formula & symmetry & system & method & shortest Cr–Se bond length, q = +1 [Å] & distance of the Cr atom from the lattice site, charge +1 [Å] \\
\hline
tetragonal MgZnSe2 & P-4m2 & Cr substituting for Mg, ordered phase of the alloy & HSE06 & 2.43 & 0.05 \\